| Compound | Space group | Method | Volume [Å³/atom] |
|---|---|---|---|
| Ag2SnF6 | P2_1/c | DFT-r2SCAN | 16.6 |
| C7H6AgNO2 | Pna21 | r2SCAN+rVV10 | 9.9 |
| Li6ZnF8 | Fm-3m | DFT-r2SCAN | 9.1 |
| Cs2Na2NpS4 | C2/m | r2SCAN+rVV10 | 28.4 |